Mg₃MnNi₃Rh [R-3m] was studied in DFT (r2SCAN), where its magnetic moment equals 0.61 Bohr magnetons per atom.
Within DFT (r2SCAN), Ca2RuO5 [I4/mmm] is found to have a density ρ of 4.11 g cm⁻³, an energy relative to competing phases of 233 meV/atom and a crystal binding energy relative to isolated atoms of 5.06 eV atom⁻¹.
Within DFT (r2SCAN), NaPb3PmO5 [Pmna] is found to have a formation enthalpy of -1.88 eV atom⁻¹.
Within r²SCAN+U, Mg₂CoO₄ [P4₁22] is found to have a lowest optical phonon frequency at Γ of 160 cm^-1.